According to harmonic transition-state theory on rev-vdW-DF2, Zn(C$_{2}$H$_{5}$)–acac bond cleavage in Zn(C$_{2}$H$_{5}$)(acac)*, leaving Zn(C$_{2}$H$_{5}$)* and acac*, on Pt(111) (acac: acetylacetonate) (remark: this method missed its lab check on barriers) has a log10 of the reverse rate constant in s⁻¹ at 300 °C, per site at unit coverages of 12.2 and a log₁₀ of the surface reaction probability per collision from the gas phase at 300 °C of 0.0.
According to r2SCAN+rVV10, the reaction Si-O + CH3OH → Si-OCH3 + H-O of one molecule with one Si-O bond in HfSiO$_{4}$ (amorphous) (at one 1.62 Å bond picked for a low transition state, with the attacked Si bonded to 4 O, and the leaving O to 1 Si and 2 Hf at angles of 93° and 171° to the bond, at the transition state) (remark: a learned potential made the glass; other bonds change too; the highest of 2 saddles; the attacked bond doesn't fully break; a higher saddle may lie on the way) has an imaginary frequency (rest of the glass fixed) of 187 cm-1, a leaving-group distance d(Si–O_lg) at the attacked Si of 1.68 Å, a Si(attacked)–O(molecule) distance of 2.77 Å, a separation between the incoming molecule's O and the transferred H of 1.48 Å and a r(leaving O···transferred H) of 1.08 Å.
At the r2SCAN+rVV10 level, a 2-atom Fe cluster on monolayer 1T-HfS2 (lowest form found, unreacted with the surface) (remark: this method missed its lab check; rests on an intact structure that is metastable against reacting with the surface) shows an energy per atom to break the cluster up completely into isolated adatoms on the surface of -0.53 eV, an adatom detachment energy (one atom, final state an isolated adatom) of -1.06 eV, an excess energy per atom relative to the bulk metal of 1.80 eV and a binding energy per atom relative to free atoms (positive = bound) of 3.08 eV.
According to r2SCAN with semicore states, a Ga atom (bonded to 5 O at 1.89 to 2.02 Å) in amorphous In-Ga-Zn oxide (In:Ga:Zn = 1:4:1) (defect-free, quenched sample 3) (remark: such values missed their lab check; a learned potential made the glass) has a C_Q (e²qQ/h) of ⁷¹Ga of -13.2 MHz.
According to r2SCAN, V_Ga close to the coherent Al$_{0.5}$Ga$_{0.5}$N/GaN(0001) heterointerface, Al$_{0.5}$Ga$_{0.5}$N strained to GaN (1.6 Å deep in GaN from interface 2, the N-polar (000$\bar{1}$) face of GaN in contact with Al$_{0.5}$Ga$_{0.5}$N, 4-fold N coordinated) (remark: one site in one model; the defect moves or rebonds away from this site; not converged with the cell's size; the same calculation in HSE06 missed its lab check) has an effective correlation energy U_eff at charge state +3 of 0.90 eV.
At the r2SCAN on HSE06 geometries level, the Al$_{Ti}$-F$_{O}$ complex in tetragonal O$_{3}$SrTi (charge +1, spin 1/2, on the O site with 4 Sr and 2 Ti at a mean 2.49 Å, about C1 symmetry, nucleus: Sr with 11 O at 2.68 to 2.82 Å and 1 F at 2.94 Å, 2.72 Å from the atom with the most spin) (remark: some of the distortion may be the host's own; the sign means little, as η is near 1) shows a C$_{Q}$(⁸⁷Sr) of 14.5 MHz.
According to r2SCAN+rVV10 + harmonic transition-state theory on rescaled r2SCAN geometries and vibrations, B migration by the interstitial mechanism in MoN (Pnma) (at rest B takes a site of N and pushes that atom out, in the slowest direction, along [100]) (remark: not checked against measurements; most of the impurity would be trapped at vacancies, so a measured diffusivity would be lower) has a log₁₀ D (D in m²/s) at 100 °C of -34.9, a log₁₀ D (D in m²/s) at 400 °C of -22.3, a log₁₀ D (D in m²/s) at 800 °C of -16.5, an activation energy for diffusion from the Arrhenius slope at 400 °C of 2.08 eV and a log10 of the diffusion pre-exponential factor D$_{0}$ (m²/s) at 400 °C of -6.8.
According to HSE06-D3(BJ)//r2SCAN+rVV10 with a ωB97M-V cluster correction, the etch step (*Si)GeCl3 + Cl(g) → *Si• + GeCl4(g) (Cl• breaking the last Ge-Si back bond, from the Ge side; once the site has reacted with 2 Cl2) on Si$_{0.5}$Ge$_{0.5}$(100)(2×1) with one Cl per dimer atom (initial Ge site coordination: 3 Cl at 2.17/2.17/2.17 Å + 1 Si at 2.52 Å, A$_{cell}$ = 1.22 nm²) (remark: r2SCAN+rVV10 missed its lab check on barriers; includes the strain of a crowded layer; one random arrangement of the alloy; semilocal DFT tends to lower or remove radicals' barriers) has an activation energy E$_{a}$, referenced to the adsorbed state of 0.55 eV and an overall barrier including desorption (largest rise from any state to a later one) of 0.55 eV.
According to r2SCAN, a Ga vacancy with added H near the interface of pseudomorphic Al0.25Ga0.75N on GaN(0001) (4.2 Å into the Al0.25Ga0.75N from interface 1, the Ga face, (0001), of GaN against Al0.25Ga0.75N) (remark: one site in one model; a metastable level in HSE06; the defect moves or rebonds away from this site; the same calculation in HSE06 missed its lab check) has a trap energy E$_{T}$ − E$_{V}$ for the +3/+2 transition, with respect to the GaN valence band of 0.71 eV.
At the r2SCAN on HSE06 geometries level, Pd on Si's site in 4H-SiC (P63mc) (4H polytype, charge -1, spin 3/2, on the hexagonal site of Si, about C3v symmetry, nucleus: C with 4 Si at 1.87 to 1.90 Å, 4.79 Å from the atom with the most spin, mean of 3 alike) (remark: in a test radical the isotropic part was over 25% off the all-electron value) shows a carbon-13 contact hyperfine coupling of 4.43 MHz and a ¹³C anisotropic hyperfine parameter b (A∥ = a + 2b) of 0.72 MHz.
According to r2SCAN molecular dynamics, the recoil ejection of F from the surface of bare TiN(100) modified by 3:1 F-for-N replacement (1.4/nm²) (single trajectory, F bonded to 5 Ti atoms of the slab and 2.01 Å lower than the highest atom, given 9.946 eV of kinetic energy along the outward normal, 0.71 nm² supercell, T = 0 K) has an E$_{kin}$,⊥ of the F atom at 50.36 fs of 2.26 eV, an E$_{kin}$,⊥ of the F atom at 60.09 fs of 1.93 eV and an E$_{kin}$,⊥ of the F atom at 72.62 fs of 1.72 eV.
At the LDA level, the layered Ruddlesden-Popper perovskite Ca$_{5}$Hf$_{4}$O$_{13}$ (fully relaxed, space group Cmc2_1, axes of the ideal Ruddlesden-Popper cell with a ≤ b) (remark: the same calculation in r2SCAN+rVV10 missed its lab check) shows a soft-mode wavenumber along a of 180 cm-1, a soft-mode frequency (E ∥ b) of 180 cm-1, a soft-mode wavenumber along c of 85 cm-1, a fraction of the a-axis ionic permittivity due to the soft mode of 0.11, a ratio of the soft-mode dielectric strength to the ionic permittivity along b of 0.11 and a relative weight of the soft mode in the phonon part of the permittivity (E ∥ c) of 0.13.
According to RPBE-D3//r2SCAN+rVV10, GeH4 adsorbed on bare rutile TiO2(110) (coverage 0.87 per nm², reacted: split into GeH3 (on O) and H (on O), 1 Ge-H bond opened) (remark: not checked against measurements; electrons probably enter the slab's conduction band, so it's sensitive to the cell and method; depends on the slab's thickness; other products may be lower) has a reactive adsorption energy from the gas (negative if exothermic) of -0.68 eV.
According to LAK on r2SCAN geometries, an O atom (neighbours In at 2.10 Å (which has 4 O), In at 2.11 Å (6 O), In at 2.12 Å (5 O), Zn at 2.49 Å (5 O); 3.54 Å from the defect) at an O vacancy holding one H (charge 0; as H on metal; the missing O was bonded to 2 In and 1 Ga; nearest metals In at 2.1 Å, Ga at 2.2 Å, In at 2.4 Å, Zn at 3.8 Å and In at 3.9 Å) in amorphous In-Ga-Zn oxide (In:Ga:Zn = 10:1:1) (remark: a learned potential made the glass; it may ionize in a larger cell; this form is never the stable one in HSE06) has an integrated s spin density within the atom's PAW sphere of 0.005 electrons and a p-projected spin density integrated over the atomic PAW sphere of 0.065 electrons.
At the r2SCAN+rVV10 level, one Sr atom on free-standing monolayer 1H-MoS2 with Re in place of one Mo (where it lands, in a periodic sheet of 81 atoms) shows an ε$_{HOMO}$ relative to E$_{vac}$ on the atom's side of -3.32 eV and a lowest unoccupied level relative to vacuum on the atom side of -3.01 eV.
According to RPBE//rev-vdW-DF2, C$_{2}$H$_{2}$ on Ir(100) (remark: the same calculation in rev-vdW-DF2 missed its lab check) has an adsorption energy (negative values indicate binding) of -2.96 eV and a ΔE$_{form}$ (ref. CH$_{4}$(g) and H$_{2}$(g)) of 1.58 eV.
According to HSE06, a W$_{C}$ center in diamond (C) (total magnetization (μB): 2 for q = 0, 1 for q = -1) (remark: such values missed their lab check) has a relaxation energy in charge state 0, from the equilibrium geometry of charge state -1 of 0.03 eV, a dimensionless Huang–Rhys coupling constant S for the defect relaxing in charge state 0 from its charge -1 geometry of 0.35, an effective phonon energy ħΩ in charge state 0, along the 0/-1 configuration coordinate of 82 meV, a relaxation energy in charge state -1, from the equilibrium geometry of charge state 0 of 0.03 eV, a dimensionless Huang–Rhys coupling constant S for the defect relaxing in charge state -1 from its charge 0 geometry of 0.35 and an effective phonon energy ħΩ in charge state -1, along the 0/-1 configuration coordinate of 82 meV.
According to r2SCAN+rVV10//rev-vdW-DF2, CHOH on C$_{6}$H$_{6}$-precovered Mo(321) (1.2 C$_{6}$H$_{6}$/nm²) (slab cell with a surface area of 1.67 nm²) (remark: the same calculation in rev-vdW-DF2 missed its lab check on clean surfaces; the clean surface's cell may differ in width) has a shift in adsorption energy vs. the clean surface (positive if weaker) of 0.01 eV.
At the optB88-vdW//rev-vdW-DF2 level, the reaction Ru(acac)2(CO)2* → Ru(CH3C(O)CHC(CH2)O)(acac)(CO)2* + H* on Ru(10-15) precovered with 8.9 H per nm² (1.69 nm² cell, acac: acetylacetonate) (remark: the same calculation in rev-vdW-DF2 missed its lab check on clean surfaces' barriers) shows an intrinsic activation energy of the surface step, from the adsorbed reactant of 0.82 eV.
According to r2SCAN+rVV10//rev-vdW-DF2, Ni(CH$_{2}$CHCH$_{2}$)$_{2}$ adsorbed on the (010) surface of NiSi with mixed Ni/Si termination (lattice parameters b < a < c) (remark: the same calculation in rev-vdW-DF2 missed its lab check; some starts fell apart, so it may be short-lived) has an adsorption energy (negative values indicate binding) of -4.00 eV and a formation energy (reference species: Ni(s), CH$_{4}$(g), H$_{2}$(g)) of 4.07 eV.
According to B2GP-PLYP-D3(BJ)//ωB97X-D3(BJ), the gas-phase dissociative ionization e⁻ + BMe2(NMe2) → BMe2 + NMe2⁺ (rearranged) + 2 e⁻ (remark: not checked against measurements) has a thermochemical threshold at 0 K of 10.96 eV.
At the transition-state theory with Eckart tunneling on r2SCAN-D4//ωB97X-D3(BJ) level, the gas-phase protolysis Pt(MeCp)(CH3)F2 + HF → Pt(MeCp)F3 + CH4 (remark: the same calculation in ωB97M-V missed its lab check on rates) shows a log₁₀ of the rate coefficient in cm³ molecule⁻¹ s⁻¹ at 100 °C in the high-pressure limit of -30.5, a log₁₀ of the rate coefficient in cm³ molecule⁻¹ s⁻¹ at 200 °C in the high-pressure limit of -26.8, a log₁₀ of the rate coefficient in cm³ molecule⁻¹ s⁻¹ at 300 °C in the high-pressure limit of -24.4 and a log₁₀ of the rate coefficient in cm³ molecule⁻¹ s⁻¹ at 400 °C in the high-pressure limit of -22.7.
According to r2SCAN+rVV10, a hexagonal wurtzite Ga$_{0.67}$Sc$_{0.33}$N(0001) slab between the Ir-terminated (001) surfaces of two IrAl electrodes shorted together (IrAl of CsCl structure type constrained to the film's in-plane cell, ordered alloy 8 cationic layers thick with minority cations along zigzag chains, one domain, sharp interfaces) (remark: not checked against measurements) has a lower principal misfit strain in the electrode fitted to the film (+ tensile, − compressive) of -4.3 % and a major principal strain imposed on the electrode to fit the film (positive in tension) of -0.5 %.
At the RPBE ΔSCF on r2SCAN+rVV10 geometries level, an S atom (bonded to 4 F, and to Cu of the surface) of intact adsorbed SF4 on bare Cu(111) (coverage 1.14 per nm²) (remark: not checked against measurements) shows a work-function-corrected S 2p3/2 binding energy shift vs. S with 4 bonded F neighbours in SF$_{4}$ vapour (Φ of the adsorbate-free surface added) of -4.71 eV.